Calculated properties

| compound | system | theory | remark | result |
|---|---|---|---|---|
| thermal ALD of TiSi2 on Si-terminated C54-TiSi2(111) from Ti(N(CH3)2)4, then SiCl4, then H2 | doses: 10 Pa for 2 s then 100 Pa for 10 s then 100 Pa for 10 s, with 5 s purges | a mean-field microkinetic model on optB88-vdW//rev-vdW-DF2 (worse than guessing on published processes) | this model missed its lab check; growth from the precursor alone may be false; the model has no sink for the precursor's carbon, so any that stays limits growth; saturation is unsure, as dense layers rebuild the surface; no growth of TiSi2, with solid C favoured; that may be false, as this functional puts deposition too far uphill; the precursor alone deposits more if its residues can form a compound | net Si gain per ALD cycle at a substrate temperature of 200 °C 0.00 atoms/nm²; net Ti gain per ALD cycle at a substrate temperature of 200 °C 0.00 atoms/nm²; net Si gain per ALD cycle at a substrate temperature of 300 °C 0.0066 atoms/nm²; net Ti gain per ALD cycle at a substrate temperature of 300 °C 0.00 atoms/nm² |
| thermal-mode ALD of WSi2, step 1 WOF4, step 2 SiH3Cl, on the Si-terminated tetragonal WSi2(112) growth surface | doses: 10 Pa for 2 s then 100 Pa for 10 s, with 5 s purges | a mean-field microkinetic model on optB88-vdW//rev-vdW-DF2 (worse than guessing on published processes) | this model missed its lab check; some by-products' volatility is assumed; saturation is unsure, as dense layers rebuild the surface; no growth of WSi2, with solid SiO2 favoured; that may be false, as this functional puts deposition too far uphill; a gap in growth may be false, as a full layer can jam in the model | net Si gain per ALD cycle at a substrate temperature of 300 °C 0.00 atoms/nm²; net W gain per ALD cycle at a substrate temperature of 300 °C 0.00 atoms/nm²; net Si gain per ALD cycle at a substrate temperature of 400 °C 0.00 atoms/nm²; net W gain per ALD cycle at a substrate temperature of 400 °C 0.00 atoms/nm² |
| AB-type thermal ALD process for TaSi2 on Si-terminated TaSi2(10-12) (A = Ta(N(CH3)2)5, B = Si2H6) | doses: 10 Pa for 2 s then 100 Pa for 10 s, with 5 s purges | a mean-field microkinetic model on optB88-vdW//rev-vdW-DF2 (worse than guessing on published processes) | this model missed its lab check; the model has no sink for the precursor's carbon, so any that stays limits growth; saturation is unsure, as dense layers rebuild the surface; no growth of TaSi2, with solid SiC favoured; that may be false, as this functional puts deposition too far uphill | net Si gain per ALD cycle at a substrate temperature of 100 °C 0.00 atoms/nm²; net Ta gain per ALD cycle at a substrate temperature of 100 °C 0.00 atoms/nm²; net Si gain per ALD cycle at a substrate temperature of 200 °C 0.00 atoms/nm²; net Ta gain per ALD cycle at a substrate temperature of 200 °C 0.00 atoms/nm²; net Si gain per ALD cycle at a substrate temperature of 300 °C 0.00 atoms/nm²; net Ta gain per ALD cycle at a substrate temperature of 300 °C 0.00 atoms/nm² |